With transition-state theory on HSE06-D3(BJ)//r2SCAN+rVV10, we obtain for the reaction MoCl5 → MoCl4(CH3)* + Cl* (in which the surface's Si-C bond parts, with what it took from the surface in brackets) on Si-CH3-terminated amorphous SiO2 (4.1 groups per nm²) (1.45 nm² supercell, gas pressure 10 Pa) (remark: r2SCAN+rVV10 missed its lab check on sticking probabilities; may include the release of crowding strain; one patch of a glass that a learned potential made; the slab may have a lower form) a log10 of the net rate per site in s⁻¹, ignoring competing reactions (150 °C) of -19.1, a log10 of the net rate per site in s⁻¹, ignoring competing reactions (250 °C) of -15.7, a log10 of the net rate per site in s⁻¹, ignoring competing reactions (350 °C) of -13.4 and a log10 of the net rate per site in s⁻¹, ignoring competing reactions (450 °C) of -11.7.
Calculations on the reaction Si(nPr)(OMe)3 → SiC5H13O2* + CH2O* + H* (in which further bonds part too; Si(nPr)(OMe)3 = trimethoxy(propyl)silane) on bare Mo(110) (1.12 nm² cell, gas at 10 Pa) with transition-state theory on optB88-vdW//r2SCAN+rVV10 (remark: r2SCAN+rVV10 missed its lab check on sticking probabilities; other bonds change too; the adsorbed molecule has a nearly broken bond; with estimated vibrations) yield a log10 of the net rate per site in s⁻¹, ignoring competing reactions (150 °C) of 4.3, a log10 of the net rate per site in s⁻¹, ignoring competing reactions (250 °C) of 4.3, a log10 of the net rate per site in s⁻¹, ignoring competing reactions (350 °C) of 4.2 and a log10 of the net rate per site in s⁻¹, ignoring competing reactions (450 °C) of 4.2.
Calculations on the reaction C3H7O* + H* → iPrOH at a full inhibitor layer of isopropanol (bound by iPrOH + OH* → C3H7O* + H2O; 5.0 per nm²) on amorphous HfO2 with 6.7 OH per nm² (1.19 nm² cell) with transition-state theory on HSE06-D3(BJ)//r2SCAN+rVV10 (remark: r2SCAN+rVV10 missed its lab check on layers' densities and losses; one patch of a glass that a learned potential made; the loss may only thin the layer) yield a log10 of the net rate per site in s⁻¹, ignoring competing reactions (150 °C) of 5.5, a log10 of the net rate per site in s⁻¹, ignoring competing reactions (250 °C) of 7.8, a log10 of the net rate per site in s⁻¹, ignoring competing reactions (350 °C) of 9.1 and a log10 of the net rate per site in s⁻¹, ignoring competing reactions (450 °C) of 9.7.
Calculations on the reaction [C5H7O2]* + MoCp2H2 → H* + [C5H7O2]MoH(C5H5)2* (MoCp2H2 = bis(cyclopentadienyl)dihydridomolybdenum) at a full inhibitor layer of acetylacetone (enol) (bound by Hacac → C5H7O2* + ½ H2; 3.4 per nm²) on clean TiN(100) (1.78 nm² supercell, gas pressure 10 Pa) with transition-state theory on optB88-vdW//r2SCAN+rVV10 (remark: not checked against measurements; a structure isn't fully relaxed; from a constrained structure, not a true saddle; the final products' energy is unknown; with estimated vibrations) yield a log10 of the net rate per site in s⁻¹, ignoring competing reactions (150 °C) of -65.0, a log10 of the net rate per site in s⁻¹, ignoring competing reactions (250 °C) of -52.7 and a log10 of the net rate per site in s⁻¹, ignoring competing reactions (350 °C) of -44.4.
With transition-state theory on optB88-vdW//r2SCAN+rVV10, we obtain for the reaction PH3 → PH2* + H* (opening one of the surface's Si-Si bonds) on Si(100)-2×1:Cl, with a single Cl on every dimer atom (1.18 nm² supercell, gas pressure 10 Pa) (remark: r2SCAN+rVV10 missed its lab check on sticking probabilities; the product can fall back, so it assumes a further step that takes 1 s; with estimated vibrations) a log10 of the net rate per site in s⁻¹, ignoring competing reactions (150 °C) of -18.7, a log10 of the net rate per site in s⁻¹, ignoring competing reactions (250 °C) of -16.9, a log10 of the net rate per site in s⁻¹, ignoring competing reactions (350 °C) of -16.3 and a log10 of the net rate per site in s⁻¹, ignoring competing reactions (450 °C) of -15.8.
Calculations on the reaction SiH(NMe2)3 → Si(NMe2)3* + H* (SiH(NMe2)3 = tris(dimethylamino)silane) at a full inhibitor layer of aniline (bound by aniline → C6H6N* + ½ H2; 1.9 per nm²) on clean ruthenium (0001) surface (1.57 nm² supercell, gas pressure 10 Pa) with transition-state theory on optB88-vdW//r2SCAN+rVV10 (remark: not checked against measurements; assumes that the H is carried off; from a constrained structure, not a true saddle; with estimated vibrations) yield a log10 of the net rate per site in s⁻¹, ignoring competing reactions (150 °C) of 2.4, a log10 of the net rate per site in s⁻¹, ignoring competing reactions (250 °C) of 1.1 and a log10 of the net rate per site in s⁻¹, ignoring competing reactions (350 °C) of 0.4.
Calculations on the reaction N-H* + Si3H8 → N-SiH(SiH3)2* + H2 on amorphous Si3N4 with 4.3 NH2 and 4.3 NH per nm² (1.16 nm² cell, gas at 10 Pa) with transition-state theory on ωB97M-V//r2SCAN+rVV10 (remark: r2SCAN+rVV10 missed its lab check on sticking probabilities; a higher saddle may lie on the way; a lower path may exist; its edge-sharing tetrahedra may be unusually reactive; one patch of a glass that a learned potential made; the slab has a lower form; with estimated vibrations) yield a log10 of the net rate per site in s⁻¹, ignoring competing reactions (150 °C) of -12.9, a log10 of the net rate per site in s⁻¹, ignoring competing reactions (250 °C) of -10.8, a log10 of the net rate per site in s⁻¹, ignoring competing reactions (350 °C) of -9.4 and a log10 of the net rate per site in s⁻¹, ignoring competing reactions (450 °C) of -8.3.
Calculations on the reaction [C2H5S]* + MoCl5 → Cl* + [C2H5S]MoCl4 at a full inhibitor layer of ethanethiol (bound by EtSH + OH* → C2H5S* + H2O; 4.5 per nm²) on amorphous Al2O3 with 7.2×10¹⁴ OH/cm² (1.11 nm² supercell, gas pressure 10 Pa) with transition-state theory on HSE06-D3(BJ)//r2SCAN+rVV10 (remark: not checked against measurements; from a constrained structure, not a true saddle; one patch of a glass that a learned potential made; the slab has a lower form; with estimated vibrations) yield a log10 of the net rate per site in s⁻¹, ignoring competing reactions (250 °C) of 4.1, a log10 of the net rate per site in s⁻¹, ignoring competing reactions (400 °C) of 3.7 and a log10 of the net rate per site in s⁻¹, ignoring competing reactions (550 °C) of 2.7.
Calculations on the reaction SiMe3(NMe2) → SiMe3* + NMe2* (SiMe3(NMe2) = (dimethylamino)trimethylsilane) on hydroxylated m-ZrO2(-111) with 4.5 bridging OH/nm² (1.33 nm² supercell, gas pressure 10 Pa) with transition-state theory on rev-vdW-DF2//r2SCAN+rVV10 (remark: this method missed its lab check on sticking probabilities; includes a rearrangement of the surface; the product can fall back, so it assumes a further step that takes 1 s; the saddle may be that of another motion; with estimated vibrations) yield a log10 of the net rate per site in s⁻¹, ignoring competing reactions (150 °C) of -10.0, a log10 of the net rate per site in s⁻¹, ignoring competing reactions (250 °C) of -11.1, a log10 of the net rate per site in s⁻¹, ignoring competing reactions (350 °C) of -11.8 and a log10 of the net rate per site in s⁻¹, ignoring competing reactions (450 °C) of -12.4.
With transition-state theory on rev-vdW-DF2//r2SCAN+rVV10, we obtain for the reaction HfCpCl3 → Hf(C5H5)Cl2* + Cl* (HfCpCl3 = trichloro(cyclopentadienyl)hafnium) at a full inhibitor layer of acetic acid (bound by AcOH → C2H3O2* + ½ H2; 7.4 per nm²) on bare W(110) (1.48 nm² cell, gas at 10 Pa) (remark: not checked against measurements; the inhibitors move aside, over an unknown barrier; the product can fall back, so it assumes a further step that takes 1 s; with estimated vibrations) a log10 of the net rate per site in s⁻¹, ignoring competing reactions (150 °C) of -31.0, a log10 of the net rate per site in s⁻¹, ignoring competing reactions (250 °C) of -28.0 and a log10 of the net rate per site in s⁻¹, ignoring competing reactions (350 °C) of -25.8.
Calculations on the reaction [C4H7O]* + HfCl4 → Cl* + [C4H7O]HfCl3* at a full inhibitor layer of butanal (bound by butanal → C4H7O* + ½ H2; 6.1 per nm²) on bare Co(0001) (1.47 nm² cell, gas at 10 Pa) with transition-state theory on optB88-vdW//r2SCAN+rVV10 (remark: not checked against measurements; a higher saddle may lie on the way; from a constrained structure, not a true saddle; the product can fall back, so it assumes a further step that takes 1 s; the top may be a constrained point on the way into the layer; with estimated vibrations) yield a log10 of the net rate per site in s⁻¹, ignoring competing reactions (150 °C) of -36.0, a log10 of the net rate per site in s⁻¹, ignoring competing reactions (250 °C) of -31.8 and a log10 of the net rate per site in s⁻¹, ignoring competing reactions (350 °C) of -28.8.
Calculations on the reaction HfCp(NMe2)3 → C11H22HfN3* + H* (by C-H scission; HfCp(NMe2)3 = (cyclopentadienyl)tris(dimethylamido)hafnium) at a full inhibitor layer of pyridine (bound by pyridine → C5H4N* + ½ H2; 4.7 per nm²) on clean copper (111) surface (1.48 nm² supercell, gas pressure 10 Pa) with transition-state theory on optB88-vdW//r2SCAN+rVV10 (remark: not checked against measurements; a product has no bond to the surface, and might desorb; assumes that the H is carried off; the inhibitors move aside, over an unknown barrier; with estimated vibrations) yield a log10 of the net rate per site in s⁻¹, ignoring competing reactions (150 °C) of -25.2, a log10 of the net rate per site in s⁻¹, ignoring competing reactions (250 °C) of -20.9 and a log10 of the net rate per site in s⁻¹, ignoring competing reactions (350 °C) of -17.9.